AgCd2GaS4 (space group #31) was studied in GGA-PBEsol, where its formation energy per atom equals -0.58 eV/atom.
Zn2PN3 (space group #36) was studied in r²SCAN (remark: doubtful), where its formation energy per atom equals -0.59 eV/atom.
Within PET-OMAD-S (machine-learned potential), HfRuGe (space group #187) is found to have a formation energy per atom of -0.61 eV/atom.
Within GGA-PBEsol, W2RuNi (space group #123) is found to have a formation energy per atom of 0.00 eV/atom.